Computed values

formula; symmetry; functional; result
monoclinic Bi5Os2O12; No. 12; DFT-r2SCAN; maximum sphere-projected spin moment 0.64 μ_B
monoclinic C17H18Br2N2O; No. 15; r²SCAN+rVV10; VB1–VB2 splitting 0.00 eV
BaSrPdPt; Amm2; DFT-r2SCAN; "avg. Bader vol. (Ba) 27.8 Å^3; avg. Bader vol. (Sr) 20.6 Å^3; avg. Bader vol. (Pd) 30.4 Å^3; avg. Bader vol. (Pt) 34.5 Å^3"
rhombohedral potassium metathioborate; No. 167; DFT-r2SCAN; bulk modulus B_0 18 GPa
trigonal Mg3Ag2Au; No. 164; DFT-r2SCAN; "ε_2^inter(0.5 eV) 33; ε_2^inter(0.75 eV) 15; ε_2^inter(1 eV) 20; ε_2^inter(1.25 eV) 16; ε_2^inter(1.5 eV) 17; ε_2^inter(2 eV) 20"
tetragonal Mg6NiCoO8; No. 123; DFT-HSE06; "maximum magnitude of the atomic-sphere moment μ(Co) 2.58 μ_B; maximum magnitude of the atomic-sphere moment μ(Ni) 1.67 μ_B"
monoclinic Sr2YWO6; No. 14; r²SCAN+U; net magnetic moment μ 0.10 μB per atom
Y5SbTe5; C2/m; r²SCAN+rVV10; "C_abs/V of a small sphere in water (400–700 nm) 7.5 μm²/μm³; C_abs/V of a small sphere in water (700–1350 nm) 15 μm²/μm³"